DFT results

amorphous indium gallium zinc oxide with an atomic ratio of In:Ga:Zn = 2:1:3, O atom (of those within 4 Å) whose 1s level changes most at interstitial H (charge -1) by r2SCAN (remark: such values missed their lab check; a learned potential made the glass; some sites aren't minima in HSE06; some sites include a lasting rearrangement of the glass; most sites probably have a lower form) -> average magnitude of C_Q = e²qQ/h for ¹⁷O across 8 sites 3.58 MHz, unsigned ¹⁷O QCC (C_Q), min. over 8 sites 1.83 MHz, maximum magnitude of the ¹⁷O quadrupolar coupling constant C_Q over 8 sites 5.33 MHz, standard deviation (1σ) of the magnitude of the ¹⁷O quadrupolar coupling constant C_Q over 8 sites 1.23 MHz
amorphous InGaZnO4 (a-InGaZnO4), hydroxyl's O at interstitial H (charge -1; with two electrons trapped on metals) by r2SCAN (remark: such values missed their lab check; a learned potential made the glass; some sites may ionize in a larger cell; some sites aren't minima in HSE06; most sites include a lasting rearrangement of the glass; most sites are probably less stable than at charge +1) -> ¹⁷O C_Q magnitude (mean of the 14 sites with 1 In and 2 Zn neighbors) 5.59 MHz
amorphous In-Ga-Zn oxide (In:Ga:Zn = 3:1:2), O atom (of those within 4 Å) whose 1s level changes most at an O vacancy holding two H (charge 0) by r2SCAN (remark: such values missed their lab check; a learned potential made the glass; some sites include a lasting rearrangement of the glass) -> average magnitude of C_Q = e²qQ/h for ¹⁷O across 5 sites 3.65 MHz, unsigned ¹⁷O QCC (C_Q), min. over 5 sites 1.62 MHz, maximum magnitude of the ¹⁷O quadrupolar coupling constant C_Q over 5 sites 6.03 MHz, standard deviation (1σ) of the magnitude of the ¹⁷O quadrupolar coupling constant C_Q over 5 sites 1.94 MHz
amorphous indium gallium zinc oxide with an atomic ratio of In:Ga:Zn = 1:3:2, O atom (of those within 4 Å) whose 1s level changes most at an O vacancy (charge 0) by HSE06 on r²SCAN geometries (remark: such values missed their lab check; a learned potential made the glass) -> average magnitude of C_Q = e²qQ/h for ¹⁷O across 18 sites 4.55 MHz, unsigned ¹⁷O QCC (C_Q), min. over 18 sites 1.67 MHz, maximum magnitude of the ¹⁷O quadrupolar coupling constant C_Q over 18 sites 6.31 MHz, standard deviation (1σ) of the magnitude of the ¹⁷O quadrupolar coupling constant C_Q over 18 sites 1.36 MHz, ¹⁷O C_Q magnitude (mean of the 4 sites with 2 Ga and 1 Zn neighbors) 5.21 MHz, ¹⁷O C_Q magnitude (mean of the 3 sites with 1 Ga and 3 Zn neighbors) 3.46 MHz
amorphous In-Ga-Zn oxide (In:Ga:Zn = 10:1:1), O atom (of those within 4 Å) whose 1s level changes most at interstitial H (charge -1) by r2SCAN (remark: such values missed their lab check; a learned potential made the glass; some sites include a lasting rearrangement of the glass; most sites probably have a lower form) -> average magnitude of C_Q = e²qQ/h for ¹⁷O across 15 sites 3.37 MHz, unsigned ¹⁷O QCC (C_Q), min. over 15 sites 1.39 MHz, maximum magnitude of the ¹⁷O quadrupolar coupling constant C_Q over 15 sites 5.52 MHz, standard deviation (1σ) of the magnitude of the ¹⁷O quadrupolar coupling constant C_Q over 15 sites 1.31 MHz, size of the quadrupole coupling C_Q of ¹⁷O (mean over the 6 sites where it's bonded to 3 In) 4.27 MHz, ¹⁷O C_Q magnitude (mean of the 4 sites with 3 In and 1 Ga neighbors) 2.90 MHz
amorphous indium gallium zinc oxide with an atomic ratio of In:Ga:Zn = 2:1:2, hydroxyl's O at interstitial H (charge -1; with two electrons trapped on metals) by r2SCAN (remark: such values missed their lab check; a learned potential made the glass; most sites may ionize in a larger cell; some sites aren't minima in HSE06; most sites include a lasting rearrangement of the glass; most sites are probably less stable than at charge +1) -> average magnitude of C_Q = e²qQ/h for ¹⁷O across 16 sites 5.27 MHz, unsigned ¹⁷O QCC (C_Q), min. over 16 sites 3.75 MHz, maximum magnitude of the ¹⁷O quadrupolar coupling constant C_Q over 16 sites 6.88 MHz, standard deviation (1σ) of the magnitude of the ¹⁷O quadrupolar coupling constant C_Q over 16 sites 1.05 MHz, ¹⁷O C_Q magnitude (mean of the 3 sites with 2 In and 1 Zn neighbors) 5.22 MHz, ¹⁷O C_Q magnitude (mean of the 3 sites with 1 In and 1 Zn neighbors) 5.50 MHz
amorphous Ga-Zn oxide (Ga:Zn = 1:5), hydroxyl's O at interstitial H (charge +1) by r2SCAN (remark: such values missed their lab check; a learned potential made the glass; some sites include a lasting rearrangement of the glass) -> average magnitude of C_Q = e²qQ/h for ¹⁷O across 8 sites 5.81 MHz, unsigned ¹⁷O QCC (C_Q), min. over 8 sites 4.32 MHz, maximum magnitude of the ¹⁷O quadrupolar coupling constant C_Q over 8 sites 6.68 MHz, standard deviation (1σ) of the magnitude of the ¹⁷O quadrupolar coupling constant C_Q over 8 sites 0.98 MHz
amorphous indium gallium zinc oxide with an atomic ratio of In:Ga:Zn = 1:1:2, O atom (of those within 4 Å) whose 1s level changes most at an O vacancy holding two H (charge 0) by LAK on r²SCAN geometries (remark: such values missed their lab check; a learned potential made the glass; some sites include a lasting rearrangement of the glass) -> average magnitude of C_Q = e²qQ/h for ¹⁷O across 5 sites 2.94 MHz, unsigned ¹⁷O QCC (C_Q), min. over 5 sites 1.64 MHz, maximum magnitude of the ¹⁷O quadrupolar coupling constant C_Q over 5 sites 5.01 MHz, standard deviation (1σ) of the magnitude of the ¹⁷O quadrupolar coupling constant C_Q over 5 sites 1.50 MHz
amorphous indium-gallium oxide (3:1 In:Ga), O atom (of those within 4 Å) whose 1s level changes most at interstitial H (charge -1) by LAK on r²SCAN geometries (remark: such values missed their lab check; a learned potential made the glass; some sites aren't minima in HSE06; some sites include a lasting rearrangement of the glass; most sites probably have a lower form) -> average magnitude of C_Q = e²qQ/h for ¹⁷O across 16 sites 4.02 MHz, unsigned ¹⁷O QCC (C_Q), min. over 16 sites 2.14 MHz, maximum magnitude of the ¹⁷O quadrupolar coupling constant C_Q over 16 sites 5.97 MHz, standard deviation (1σ) of the magnitude of the ¹⁷O quadrupolar coupling constant C_Q over 16 sites 1.27 MHz, ¹⁷O C_Q magnitude (mean of the 5 sites with 2 In and 1 Ga neighbors) 4.75 MHz, size of the quadrupole coupling C_Q of ¹⁷O (mean over the 3 sites where it's bonded to 3 In) 4.72 MHz
amorphous In-Ga-Zn oxide (In:Ga:Zn = 4:1:1), hydroxyl's O at interstitial H (charge +1) by r2SCAN (remark: such values missed their lab check; a learned potential made the glass; some sites aren't minima in HSE06; some sites include a lasting rearrangement of the glass) -> size of the quadrupole coupling C_Q of ¹⁷O (mean over the 5 sites where it's bonded to 3 In) 5.11 MHz